DFT results

## F on O's site in amorphous Ga-Zn oxide (Ga:Zn = 1:2), at an O site originally bonded to Zn at 1.95 Å, Zn at 1.97 Å, Zn at 2.00 Å, Zn at 2.02 Å
DD-PBE0 results
remark: a learned potential made the glass; not checked against measurements; one site in one model; includes a lasting rearrangement of the glass
Fermi level, counted upwards from the conduction band minimum, at which the ion takes two electrons and parts into a neutral O vacancy and a distant ion (charge +1): 0.40 eV